Computed values

compound & case & theory & remark & result \\
\hline
H-passivated Si$_{0.5}$Ge$_{0.5}$(001)-2×1, except at the reaction site & reaction Si2H6(g) → SiH3* + SiH3* (dissociative adsorption) at the two atoms of one dimer (bare Si and bare Si), 2.46 nm² surface cell & transition-state theory on rev-vdW-DF2//r2SCAN+rVV10 & r2SCAN+rVV10 missed its lab check on barriers; one random arrangement of the alloy & log10 of the rate constant of crossing the barrier in s⁻¹ (from the adsorbed state, 800 °C) 9.9; log10 of the rate constant of crossing the barrier in s⁻¹ (from the adsorbed state, 1000 °C) 10.3 \\
otherwise adsorbate-free Si(001)-(2×1) & reaction Si2H5* → SiH2* + SiH3* (decomposition of an adsorbed fragment; the group's SiH3 moves to a surface Si atom that is three or more bonds from its site, and its Si atom bonds to a surface Si atom that is two bonds from its site) at the two atoms of one dimer (Si-Si2H5 and Si-H), 2.36 nm² surface cell & transition-state theory on RPBE//r2SCAN+rVV10 & r2SCAN+rVV10 missed its lab check on barriers; a state with two lone dangling bonds may have a lower, spin-polarized form; other bonds change too & log10 of the rate constant of crossing the barrier in s⁻¹ (400 °C) 0.2; log10 of the rate constant of crossing the barrier in s⁻¹ (600 °C) 3.0; log10 of the rate constant of crossing the barrier in s⁻¹ (800 °C) 4.7; log10 of the rate constant of crossing the barrier in s⁻¹ (1000 °C) 6.0 \\
amorphous SiO$_2$ with a surface OH concentration of 4.1 per nm² & reaction O-H* + O-SiH2(NEt2)* → (O)2SiH2* + HNEt2 (later ligand exchange; following O-H* + SiH2(NEt2)2 → O-SiH2(NEt2)* + HNEt2; the grafted Si is bonded to one O of the surface), 1.45 nm² surface cell & transition-state theory on ωB97M-V//r2SCAN+rVV10 with a CCSD(T) cluster correction & r2SCAN+rVV10 missed its lab check on barriers; may be largely strain; one patch of a glass that a learned potential made & log10 of the rate constant of crossing the barrier in s⁻¹ (100 °C) 4.5; log10 of the rate constant of crossing the barrier in s⁻¹ (200 °C) 6.2; log10 of the rate constant of crossing the barrier in s⁻¹ (300 °C) 7.2; log10 of the rate constant of crossing the barrier in s⁻¹ (400 °C) 8.0 \\
NH$_2$/NH-terminated β-Si$_3$N$_4$(0001) (6.0 NH$_2$/nm², 6.0 NH/nm²) & etch step (*N)2(*NH)Si(CH3) + HF(g) + H2O(g) → (*N)2(*NH)SiF + CH4(g) + H2O(g) (HF replacing CH3, with H2O as the proton's relay), 1.50 nm² surface cell & transition-state theory on rev-vdW-DF2//r2SCAN+rVV10 & r2SCAN+rVV10 missed its lab check on barriers & log10 of the rate constant of crossing the barrier in s⁻¹ (from the adsorbed state, 25 °C) -17.0; log10 of the rate constant of crossing the barrier in s⁻¹ (from the adsorbed state, 250 °C) -4.4; log10 of the rate constant of crossing the barrier in s⁻¹ (from the adsorbed state, 600 °C) 2.3 \\
otherwise clean Al0.25Ga0.75N(10-10) & reaction H* + H* → H2(g) (recombinative desorption) at two bonded surface atoms (Ga-H and N-H), 1.29 nm² cell & transition-state theory on ωB97M-V//r2SCAN+rVV10 & r2SCAN+rVV10 missed its lab check on barriers; one random arrangement of the alloy & log10 of the rate constant of crossing the barrier in s⁻¹ (700 °C) 0.1; log10 of the rate constant of crossing the barrier in s⁻¹ (900 °C) 2.4; log10 of the rate constant of crossing the barrier in s⁻¹ (1100 °C) 4.0 \\